1. Ba1 C1 F1 in C2/m, (010) facet, slab thickness = 10.8 Å: HISS electron affinity χ 0.71 eV
2. Al3 Np1 in Pm-3m: r²SCAN largest local magnetic moment (spin contribution) 3.526 μ_B; vs experiment: ordered moment 1.2 μB (AuCu3 type, for Np, neutron diffraction or Mössbauer)
3. NbOBr2 in C2, sheet, 1 layer: r2SCAN+D3(BJ) computed E_g 1.14 eV
4. Fe4 Mo1 Ta1 in P-3m1: GGA-PBEsol (remark: doubtful) computed E_g 0.00 eV
5. Cu2 La1 Mg1 in P63/mmc, (10-10) facet, slab thickness = 4.0 Å: TASK work function 2.27 eV
6. scheelite-type BaMoO4 in I41/a, Pb substituting for Mo, 1 in 4: GW (G₀W₀@HSE06) (remark: doubtful) computed largest E_g near the Fermi energy 3.671 eV; vs experiment: undoped BaMoO4 (scheelite, I41/a): optical gap 4.47 eV (powder, ball-milled 30 min at 850 rpm, crystallite size 27 nm, UV-Vis absorption)
7. elpasolite K2NaCuF6: HSE computed largest E_g near the Fermi energy 4.815 eV, computed energy gap between occupied and unoccupied states 3.917 eV, largest local magnetic moment (spin contribution) 1.217 μ_B
8. MgPbSSe in P-6m2, Sb substituting for S (next to 6 Mg), 1 in 8: HSE (remark: doubtful) cell spin magnetic moment 0.500 μ_B, largest local magnetic moment (spin contribution) 0.229 μ_B
9. Ag1 Au7 In6 Sn2 in Pmm2, Ga substituting for Sn (next to 2 Ag and 5 Au), 1 in every 4 substituted: SevenNet-l3i5 (machine-learned potential) substitutional energy -0.11 eV
10. Al1 Cr1 Mn2 in P4/mmm, (110) facet, slab thickness = 8.0 Å: PET-OMat-S (machine-learned potential) surface energy σ 2.23 J m-2
11. Ba1 O6 Pb1 Sn2 in P4/mmm: HSE06@PBE computed E_g 2.86 eV
12. ordered Ge0.6Si0.4 in C2/c, In substituting for Ge (site 1 of 3), 1 in every 18 substituted: GGA-PBEsol substitutional energy 1.01 eV
13. Hf2 Pd1 Sb3 in P-4m2, Au substituting for Pd, 1 in every 4 substituted: v2-sregTM D(E) averaged from about 0.4 eV below to about 0.4 eV above E_F 0.509 states/eV per atom
14. ordered PdSe0.5S1.5 in Pc, nanosheet, 2 ML: r2SCAN+rVV10 avg. NN distance r_NN 2.222 Å, geometric thickness (center to center of the outermost atoms) 12.98 Å, mean interlayer d-spacing 7.658 Å
15. Bi2 O4 Sr1 in C2/m, Cd substituting for Bi (site 1 of 2), 1 in every 8 substituted: rVV10 cell spin magnetic moment 1 μ_B, largest local magnetic moment (spin contribution) 0.435 μ_B
16. Ge1 Mn1 Y1, film with its surfaces parallel to the (001) planes, approximately 14 Å thick, indexed in the ordered unit cell, with La on the outermost Y sites: LDA total magnetic moment per atom 0.67 μB per atom
17. ordered ZnS0.4Te0.6 in I-4m2: Stillinger-Weber (force field) cell volume per atom 24.9 Å³/atom
18. As1 Cu3 S4 in P-43m, Sb substituting for As, 1 in every 4 substituted: r²SCAN cell length a 5.285 Å, average distance from the dopant site to its 4 nearest neighbors 2.450 Å, ΔV/V (per-atom volumes) 1.649 %
19. Cl6 Nb1 Rb1 in R-3: GGA-PBEsol (remark: doubtful) hole eff. mass (directional harmonic avg.) 2.450 m_e
20. Hf1 Nb2 Ta2, film with its surfaces parallel to the (0001) planes, ca. 10 Å thick, in the ordered crystal's own setting: GGA-PBEsol cell length a 4.700 Å, avg. NN distance r_NN 2.735 Å, geometric thickness (center to center of the outermost atoms) 7.844 Å
21. Al1 W1 in P4/nmm: r²SCAN formation energy per atom -0.12 eV/atom
22. O8 Pd1 Pt2 Zn2 in C2: r²SCAN cell volume per atom 11.5 Å³/atom
23. Si1 Te1 in Cmc21, nanosheet, 1-layer-thick film: r2SCAN+D3(BJ) energy of cleavage 0.31 J m-2
24. ordered Cs0.8K0.2Au in P4/mmm, (110) facet, slab thickness = 8.8 Å: HSE computed smallest direct gap 1.429 eV
25. K2CaBr4 in C2/m: r²SCAN (remark: doubtful) hole eff. mass (directional harmonic avg.) 1.438 m_e
26. stannite Cu2HgSnSe4, Zn substituting for Cu, 1 in every 8 substituted: PET-OMAD-S (machine-learned potential) substitutional energy -0.54 eV
27. Al1 As1 Ga2 Sb2 in C222: PET-OMat-S (machine-learned potential) Hill shear modulus 31.05 GPa, VRH Young's modulus 77.09 GPa, ν_VRH 0.241, hardness (Vickers, empirical estimate) 4.689 GPa
28. T-YNbO4: r2SCAN+D3(BJ) formation energy per atom -3.49 eV/atom
29. Au4Ag7 in P-6m2, Pt substituting for Au (11-fold site), 1 in 16: r²SCAN cell length a 9.119 Å, c-axis length 2.809 Å, average distance from the dopant site to its 11 nearest neighbors 2.825 Å, ΔV/V (per-atom volumes) -0.321 %
30. Ca1 Pd12 Sn3 in P4/mmm, Sb substituting for Sn (site 2 of 2), 1 in every 6 substituted: GGA-PBEsol D(E) averaged from about 0.4 eV below to about 0.4 eV above E_F 0.495 states/eV per atom
31. ordered Ga0.375Al0.625P in Amm2, Si substituting for P (site 5 of 6), 1 in every 16 substituted: r²SCAN cell length a 3.855 Å, lattice constant b 7.727 Å, c-axis length 22.11 Å, average distance from the dopant site to its 4 nearest neighbors 2.404 Å, ΔV/V (per-atom volumes) 0.600 %
32. Tl2CdGeS4 in I-42m, (001) surface, 6.5 Å film: LDA (remark: doubtful: it includes the strain energy of another functional's geometry) surface energy σ 0.97 J m-2